| Compound | Symmetry | Case | Method | Remark | Result |
|---|---|---|---|---|---|
| cubic Al | Fm-3m | randomly distributed substitutional Ru on Al sites, c = 5.8/100 per lattice site | r²SCAN on PBEsol geometries | - | rough share of the projected density of states at the Fermi level (on Al) 62 %; rough share of the projected density of states at the Fermi level (on Ru) 38 % |
| O interstitial in amorphous In-Ga-Zn-O (In:Ga:Zn = 1:4:1) | - | - | HSE06 (relaxed in HSE06) | a learned potential made the glass; not checked against measurements; it may sooner change its charge at some sites; a lower hop is often missed | standard deviation over sites of the lowest single-hop barrier (charge -2, the spare oxide ion moves on) 0.33 eV |
| gaseous Al2Me6 | - | name: trimethylaluminium dimer | G0W0@ωB97X-D3(BJ)//ωB97X-D3(BJ) | not checked against measurements | binding energy of occupied level 2 (counted from the highest, with levels of like energy grouped) 10.6 eV; binding energy of occupied level 3 (counted from the highest, with levels of like energy grouped) 11.3 eV; binding energy of occupied level 4 (counted from the highest, with levels of like energy grouped) 13.3 eV; binding energy of occupied level 5 (counted from the highest, with levels of like energy grouped) 13.6 eV; binding energy of occupied level 6 (counted from the highest, with levels of like energy grouped) 13.8 eV; binding energy of occupied level 7 (counted from the highest, with levels of like energy grouped) 14.7 eV |
| In-Ga-Zn oxide (amorphous, 2:1:3 metal atomic ratio) | - | Zn atom (bonded to 5 O; 2.98 Å from the defect) at interstitial H (charge -1; as H on metal; nearest metals Zn at 1.7 Å, Ga at 1.8 Å, In at 2.6 Å, Ga at 3.0 Å and Zn at 3.0 Å) | LAK on r²SCAN geometries | such values missed their lab check; a learned potential made the glass; usually not the lowest form at this charge | quadrupole coupling C_Q of ⁶⁷Zn 12.0 MHz |
| the gas-phase dissociative ionization e⁻ + MoCl(NCMe)2 → Mo(NCMe)2 + Cl⁺ + 2 e⁻ | - | NCMe: acetonitrile | CCSD(T)//ωB97X-D3(BJ) | not checked against measurements; some of this molecule's thresholds have a large triples correction | thermochemical threshold energy at 0 K 17.56 eV |
| 4H-SiC | P63mc | P on C's site next to a vacancy of C, on the hexagonal site of C and the quasi-cubic site of C, net spin 1 μB at charge +2 and 0 μB at charge +1, in a metastable form at charge +2 | HISS | - | mass-weighted displacement ΔQ between the charge states (+2/+1) 1.79 amu^½ Å; largest displacement of an atom between the charge states (+2/+1) 0.19 Å |
| GaSb (F-43m) with Si on 1.56% of the Sb sites (2.7×10²⁰ cm⁻³) | - | periodic array of neutral dopants, at the undoped r2SCAN+rVV10 lattice | DFT-r2SCAN | the same calculation in HSE06 missed its lab check | change from spin-orbit coupling in the optical effective mass (undoped host with as many holes in rigid bands) 24 % |
| baddeleyite (ZrO2) | - | V_O-Y_Zr, lowest-energy configuration for each charge state | DFT-r2SCAN | not checked against measurements | transition level above valence band (0/-1) 3.75 eV; pressure coefficient of the transition level's height above the valence band (0/-1) 5 meV/GPa; pressure coefficient of the transition level's depth below the conduction band (0/-1) -5 meV/GPa |
| amorphous Ga-Zn oxide (Ga:Zn = 1:5) | - | Zn atom (neighbours O at 1.91, 1.93, 2.00 and 2.02 Å; nearest metal Zn at 2.78 Å), defect-free, quenched sample 5 | LAK ΔSCF on r²SCAN geometries | not checked against measurements; a learned potential made the glass | core-level Zn 2p binding-energy shift (relative to its element's mean in the defect-free film) -0.22 eV |
| gas-phase dissociative electron attachment e⁻ + LaCl3(SMe2) → LaCl2(SMe2)⁻ + Cl | - | - | CCSD(T)//ωB97X-D3(BJ) | not checked against measurements; a ground state's spin is unsure | thermochemical threshold energy at 0 K 4.64 eV |
| gas-phase dissociation TeMe(OtBu)⁻ → TeMe⁻ + OtBu | - | - | ωB97M-V//ωB97X-D3(BJ) | not checked against measurements | dissociation energy at 0 K 1.08 eV |
| the reaction Mo(CH2CHCH2)Cp(CO)2* → Mo(CH2CHCH2)(CO)2* + (Cp)* on Mo(111) | - | - | r²SCAN+rVV10//rev-vdW-DF2 | the same calculation in rev-vdW-DF2 missed its lab check; the barrier may be far too high, as the path may not begin at the reactant's lowest pose; only an estimate, as no saddle converged | activation barrier from the adsorbed reactant 1.45 eV; energy of the transition state relative to the gas-phase reactant -4.05 eV |